When tetragonal RbBr₂F [P4/nmm] is calculated with r2SCAN, the r2SCAN electronic dielectric constant is 2.80.
When Zn(OH)2 [P212121] is calculated with HSE06, the computed smallest direct band-gap energy Eg,dir is 4.99 eV.
We ran r2SCAN on rhombohedral Cd₂KIO₆ [R3] and found that its formation energy from the elements is -1.05 eV atom⁻¹.
We ran r2SCAN+rVV10, against HSE06's band edges on hydrogen at an interstitial site (Hᵢ) in orthorhombic LuLaSe₃ [Cmcm] and found that its donor energy level below the bottom of the conduction band is 0.21 eV, its acceptor level of interstitial hydrogen above the valence-band maximum is 0.90 eV and its depth of the deepest CTL from the closest band edge is 0.21 eV.
We ran r2SCAN on orthorhombic NiKAs [Pnma] and found that its calculated density is 3.80 g/cc, its formation energy with respect to competing phases is 9 meV atom⁻¹, its cohesive energy (E_coh) is 3.23 eV atom⁻¹ and its total density of states (TDOS) at EF is 0.48 per eV per atom.
We ran PBE on a (001)-oriented surface of tetragonal In₈Lu₂Cs [P4/mmm] and found that its E_vac − EF is 1.29 eV.
We ran HSE06 with PBE spin-orbit shift and PBE potential alignment on the cation-first In₂PSb/GaSb interface with GaSb under +1.2% strain (remark: positive if it keeps its carrier in the second material) and found that its valence band offset is 0.290 eV and its conduction band offset (CBO) is -0.503 eV.
We ran r2SCAN on rhombohedral K₂HgSe₂O₆ [R-3m] and found that its formation energy from the elements is -1.21 eV atom⁻¹.